First-principles data

Task: estimate the DFT (r2SCAN) result for the (101) surface of AgBiF4 (I41/amd) (ending in half a plane of F over Ag).
Answer: tensile surface stress averaged over directions -0.2 N/m

Q: What does r2SCAN+rVV10 with HSE06 band edges give for Zn on Ba's site in Ba2ZnSb2 (Ibam) (in the growth that favours it most)?
A: The formation energy with Fermi level at valence band top (charge +2) is 2.14 eV, the formation energy with Fermi level at valence band top (charge 0) is 1.78 eV, the formation energy with Fermi level at valence band top (charge -1) is 2.53 eV and the formation energy with Fermi level at valence band top (charge -2) is 2.56 eV.

Q: What does r2SCAN+rVV10 give for Hg2SeS (P3m1)?
A: The calculated band gap is 0.0 eV.

Task: estimate the r2SCAN+rVV10 with HSE06 band edges result for Zn vacancy in AgCuZnSnTe4 (I-4) (in the growth that favours it most) (remark: further charges may be stable).
Answer: formation energy with Fermi level in mid gap 0.85 eV

Task: estimate the r2SCAN with HSE06 band edges result for a V_Se center in AlZn2CuSe4 (I-42m) (in the growth that favours it most).
Answer: formation energy with Fermi level at valence band top (charge +2) 1.34 eV, formation energy with Fermi level at valence band top (charge +1) 2.90 eV, formation energy with Fermi level at valence band top (charge 0) 2.87 eV, formation energy with Fermi level at valence band top (charge -1) 4.63 eV and formation energy with Fermi level at valence band top (charge -2) 6.81 eV

Q: What does CCSD(T) embedded in RPA+ give for S vacancy hopping in rock salt SrS (doubly positive) (remark: not checked against measurements)?
A: The migration barrier (one hop, over the shortest distance, 4.27 Å) is 1.89 eV.

Task: estimate the DFT (r2SCAN) result for the (1 1 0) surface plane of Fe8Ba6S15 (I4/m) (Ba2S termination above S and, on the other side, S termination above Ba).
Answer: mean surface energy 0.56 J/m² and mean tensile surface stress averaged over directions 0.0 N/m

Q: What does DFT (r2SCAN) give for the (0 1 1) surface plane of ZrSe2O6 (P2_1/c) (O termination above Se and O)?
A: The outer atoms move out from slab middle (O) is -0.25 Å.

Task: estimate the r2SCAN with HSE06 band edges result for a V_S center in sarabauite CaSb10O10S6 (site 8f at 0.2 0.48 0.97) (remark: further charges may be stable; The perfect crystal gains by a distortion that a defect or a carrier set off in another calculation, so it is probably unstable at 0 K, and these numbers are for the undistorted form).
Answer: transition level above valence band (+2/0) 1.14 eV and transition level below conduction band (+2/0) 1.37 eV

Q: What does DFT (r2SCAN) give for the (1 0 0) surface plane of In4PtPdBa2 (Amm2) (In termination above BaPt)?
A: The work function is 3.7 eV.

Task: estimate the hybrid DFT (HSE06) result for a random alloy of CuGa0.1Sc0.9O2 (R-3m).
Answer: calculated band gap with spin-orbit coupling 3.59 eV, calculated least direct gap 3.68 eV and calculated gap bowing 0.27 eV

Q: What does r2SCAN+U on a learned potential's paths give for O vacancy hopping in V2Ba3O7 (I4/mmm) (ion charge: -2, path: the easiest)?
A: The migration barrier is 0.82 eV.